Calculated properties

crystal	space group	case	functional	remark	result
monoclinic HfO2	-	S dopant on an O site next to a Sn dopant on a Hf site, charge -2, on the O site with 3 Hf at 2.04 to 2.14 Å, atom: Sn with 6 O at 2.15 to 2.69 Å and 1 S at 2.65 Å, part of the defect	HSE06 ΔSCF on r2SCAN geometries	such values missed their lab check, which had only other elements	Sn 3d core-level binding energy shift relative to substitutional Sn on the Hf site in charge state 0 -2.35 eV
zinc-blende GaAs	F-43m	Cu on Ga's site next to Sn on Ga's site, charge -1, atom: Sn with 4 As at 2.58 to 2.61 Å, part of the defect	HSE06 ΔSCF on r2SCAN geometries	such values missed their lab check, which had only other elements; one k-point can split like atoms by about 0.3 eV	Sn 3d core-level binding energy shift relative to substitutional Sn on the Ga site in charge state +1 -0.59 eV
bixbyite In2O3	Ia-3	Sn on In's site next to Zn on In's site, charge 0, on the In site with 6 O at 2.13 to 2.23 Å and the In site with 6 O at 2.18 Å, atom: Sn with 6 O at 2.05 to 2.11 Å, part of the defect	HSE06 ΔSCF on r2SCAN geometries	such values missed their lab check, which had only other elements	Sn 3d core-level binding energy shift relative to substitutional Sn on the In site in charge state +1 -0.51 eV
zinc-blende InP	F-43m	Be dopant on an In site next to a Sn dopant on an In site, charge 0, atom: Sn with 4 P at 2.53 to 2.55 Å, part of the defect	HSE06 ΔSCF on r2SCAN geometries	such values missed their lab check, which had only other elements; one k-point can split like atoms by about 0.3 eV	Sn 3d core-level binding energy shift relative to substitutional Sn on the In site in charge state +1 -0.29 eV
tetragonal SnO	-	F dopant on an O site next to an interstitial H atom, charge 0, atom: Sn with 1 H at 1.93 Å and 3 O at 2.23 to 2.26 Å, 1.9 Å from the defect	HSE06 ΔSCF on r2SCAN geometries	such values missed their lab check, which had only other elements	Sn 3d XPS chemical shift relative to the defect-free host -0.28 eV
diamond cubic Si	Fd-3m	Sn at a substitutional site next to Te at a substitutional site, charge 0, atom: Sn with 3 Si at 2.51 to 2.52 Å and 1 Te at 2.85 Å, part of the defect	HSE06 ΔSCF on r2SCAN geometries	such values missed their lab check, which had only other elements; one k-point can split like atoms by about 0.3 eV; less sure, as charge may have moved towards the hole	Sn 3d core-level binding energy shift relative to substitutional Sn on the Si site in charge state 0 0.25 eV